First-principles data

With r2SCAN+rVV10, we obtain for KZnBi in P63/mmc a bulk modulus B of 25 GPa.
With r2SCAN+D4, we obtain for Li2TiSiO5 in P4/nmm a calculated E_g of 3.86 eV.
With G0W0 with spin-orbit coupling, we obtain for TaLiRb2O4 in Cmc21 a calculated E_g of 6.50 eV.
Calculations on MnVB8 in C2/m with r2SCAN yield a net magnetization of 0.00 μB/atom.
With DD-r2SCANH with spin-orbit coupling, we obtain for CdAl2SeS3 in Pc a calculated E_g of 4.48 eV.
With r2SCAN+U, we obtain for FeCoF6 in Imma a highest magnetic moment on any atom of 4.08 μ_B, a μ_0M of 0.00 T and an energy advantage of parallel spin alignment over the best alternative arrangement of -95 meV per magnetic atom.
Calculations on NiLaBaO4 in I4mm with r2SCAN yield an atomic volume of 13.8 Å^3/atom.
With r2SCAN, we obtain for HfZr2Rh in I-42m a formation energy per atom of -0.44 eV atom⁻¹.
With r2SCAN+rVV10, we obtain for Na2SiB3 in R-3m a formation energy per atom of -0.08 eV atom⁻¹.
Calculations on Fe3O2Br5 in Imm2 with r2SCAN+U+rVV10 yield a net magnetization of 0.00 μB/atom.
Calculations on ZnCuZrSc in P4/nmm with PBEsol yield a D_calc of 6.37 g cm⁻³ and a DOS at the Fermi level of 1.23 per eV per atom.
With r2SCAN, we obtain for ordered GeSe0.5S1.5 in Pc a formation energy per atom of -0.37 eV atom⁻¹.
With r2SCAN+U, we obtain for CoK3F6 in C2/c a formation energy per atom of -2.76 eV atom⁻¹.
Calculations on LiRh2SbO6 in P312 with PBE yield an atomic volume of 13.0 Å^3/atom.
Calculations on Co2Mn in Cmmm with r2SCAN yield a D_calc of 8.22 g cm⁻³, an energy relative to competing phases of -41 meV atom⁻¹, an E_coh of 4.38 eV atom⁻¹ and a DOS at the Fermi level of 0.24 per eV per atom.
Calculations on AlNiCoSi in P21 with PBE yield an atomic volume of 11.6 Å^3/atom.